Computed values

GeS2 in the amorphous state, one H2O molecule, at one cell's lowest site, centred 2.41 Å from the nearest atom of the undisturbed glass, closest contact H to S 2.14 Å, at rest
functional: r2SCAN+rVV10
remark: a learned potential made the glass; bonds of the glass change
Bader charge of the molecule: -0.01 e
longest bond length in the molecule: 0.994 Å
largest displacement of an atom of the glass: 0.72 Å
strain energy of the glass: 0.55 eV

SnO2 in the amorphous state, one H2 molecule, at one cell's lowest site, centred 2.42 Å from the nearest atom of the undisturbed glass, closest contact H to O 2.08 Å, at rest
functional: r2SCAN+rVV10
remark: a learned potential made the glass; for the intact gas, which may also react with the glass
Bader charge of the molecule: 0.00 e
bond length in the molecule: 0.751 Å
largest displacement of an atom of the glass: 0.10 Å
strain energy of the glass: 0.04 eV

La2Si2O7 in the amorphous state, one N2 molecule, at one cell's lowest site, centred 2.37 Å from the nearest atom of the undisturbed glass, closest contact N to O 2.40 Å, at rest
functional: r2SCAN+rVV10
remark: a learned potential made the glass
Bader charge of the molecule: -0.07 e
bond length in the molecule: 1.110 Å
largest displacement of an atom of the glass: 0.34 Å
strain energy of the glass: 0.27 eV